Computed values

With HSE06 on r2SCAN geometries, we obtain for an O atom (bonded to 1 Ga and 2 Zn at 1.77 to 1.96 Å) in InGaZnO4 (amorphous, low density, 4.75 g/cm³) (pristine, quenched model 7) (remark: such values missed their lab check; a learned potential made the glass) an oxygen-17 quadrupolar coupling C_Q of -4.61 MHz.
Calculations on an O atom (bonded to 2 In and 1 Zn; 2.92 Å from the defect) at an O vacancy holding one H (charge +1; as H on metal; the missing O was bonded to 3 In and 1 Ga; nearest metals Ga at 2.1 Å, In at 2.2 Å, In at 2.3 Å, In at 2.6 Å and Zn at 3.6 Å) in amorphous mixed oxide of indium, gallium and zinc in the atomic proportions 3:2:1 with LAK on r2SCAN geometries (remark: such values missed their lab check; a learned potential made the glass) yield an oxygen-17 quadrupolar coupling C_Q of 5.28 MHz.
With HSE06 on r2SCAN geometries, we obtain for an O atom (bonded to 3 Ga; 3.18 Å from the defect) at interstitial H (charge +1; as a hydroxyl; nearest metals Ga at 2.4 Å, Ga at 2.6 Å, Ga at 2.6 Å, Ga at 3.1 Å and Ga at 3.4 Å) in amorphous-phase Ga2O3 (remark: such values missed their lab check; a learned potential made the glass; includes a lasting rearrangement of the glass) an oxygen-17 quadrupolar coupling C_Q of 5.38 MHz.